First-principles data

r2SCAN+U+rVV10 gives triclinic I6 In2 Ti1 Tl1 (No. 1) a formation energy of -0.66 eV per atom.

r2SCAN+rVV10 predicts that C5H8CuO5 (P21/c) has a formation energy of -0.65 eV per atom.

r2SCAN+U gives trigonal Ce1 F6 Na1 Ni1 (No. 163) a formation energy of -3.32 eV per atom.

r2SCAN gives orthorhombic Al1 Fe1 Y1 (No. 38) a formation energy of -0.29 eV per atom.

r2SCAN predicts that hexagonal Fe1 Zn3 (No. 194) has a formation energy of 0.00 eV per atom.

r2SCAN predicts that tetragonal Mn5 Nb4 V1 (No. 123) has a formation energy of 0.00 eV per atom.

r2SCAN gives cubic O8 Sn1 Te3 (No. 206) a formation energy of -1.28 eV per atom. In experiments on it, the formation enthalpy is -1642 kJ/mol (cubic, 298 K, transpiration and drop calorimetry).

r2SCAN gives MnNi9Cu2 (P4/mmm) a formation energy of -0.03 eV per atom.

r2SCAN gives orthorhombic Pd5 Pt1 Zn6 (No. 71) a formation energy of -0.60 eV per atom.

r2SCAN predicts that orthorhombic EuAl₃CmO₇ (No. 35) has a formation energy of -3.36 eV per atom.

r2SCAN gives cubic Fe7 Ge6 Zr4 (No. 229) a formation energy of -0.39 eV per atom.

r2SCAN+U gives rhombohedral NaMnF₃ (sodium trifluoromanganate) (No. 161) a formation energy of -2.97 eV per atom.

r2SCAN predicts that orthorhombic Ga3 Pt1 Zr4 (No. 25) has a formation energy of -0.80 eV per atom.

r2SCAN predicts that Pd6Cu5Ga (Cmmm) has a formation energy of -0.29 eV per atom.

r2SCAN gives tetragonal B2 Fe5 Sc2 Zn1 (No. 127) a formation energy of -0.17 eV per atom.

r2SCAN gives orthorhombic Ge4 La1 Pd4 Sr2 (No. 71) a formation energy of -0.84 eV per atom.

r2SCAN predicts that tetragonal Ca1 Cu4 Pd8 (No. 139) has a formation energy of -0.25 eV per atom.

r2SCAN+rVV10 gives K2Mn3Se4 (Ibam) a formation energy of -1.18 eV per atom.

r2SCAN+rVV10 gives monoclinic ordered Rb₁.₅Na₀.₅CuP (No. 6) a formation energy of -0.38 eV per atom.

r2SCAN+rVV10 predicts that triclinic C₁₂H₁₄N₄O₈P₂ (No. 2) has a formation energy of -0.59 eV per atom.

r2SCAN+rVV10 gives orthorhombic FrCuCm₂S₄ (No. 63) a formation energy of -1.80 eV per atom.

r2SCAN predicts that monoclinic Al1 Ga6 Zn5 (No. 12) has a formation energy of 0.09 eV per atom.

r2SCAN+U predicts that Ba2Bi2CuMgF14 (C2/c) has a formation energy of -3.13 eV per atom.

r2SCAN+rVV10 gives triclinic C₁₄H₃₂Br₆P₂Se (No. 2) a formation energy of -0.23 eV per atom.

r2SCAN predicts that monoclinic K1 S8 Ti5 (No. 12) has a formation energy of -1.66 eV per atom.

r2SCAN predicts that orthorhombic La2 P1 Ru1 (No. 38) has a formation energy of -0.92 eV per atom.

r2SCAN gives orthorhombic Ga1 Hf5 Ru6 (No. 71) a formation energy of -0.81 eV per atom.

r2SCAN gives orthorhombic Ag3 S2 Tl1 (No. 60) a formation energy of -0.21 eV per atom. As measured, Ag3 S2 Tl1 (phase not stated) has a formation enthalpy of -118 kJ/mol (298 K, EMF).

r2SCAN+rVV10 gives CdAu2I4 (I-4) a formation energy of -0.20 eV per atom.

r2SCAN predicts that orthorhombic Ba2 F8 Hf1 (No. 62) has a formation energy of -4.23 eV per atom.

r2SCAN predicts that KLu(CO3)2 (C2/c) has a formation energy of -2.29 eV per atom.

r2SCAN gives GdAcO3 (Pnma) a formation energy of -3.65 eV per atom.